DFT results

[r²SCAN+rVV10] fluorinated β-Ga₂O₃(010) with 11.6 F/nm², ligand transfer F* + B(OCH3)3 → OCH3* + BF(OCH3)2, which hands OCH3 to a top Ga atom (originally bonded to 3 F and 2 O), 1.37 nm² surface cell (remark: the surface is metastable, as it has a lower form): new oxygen–gallium bond length in the product = 1.87 Å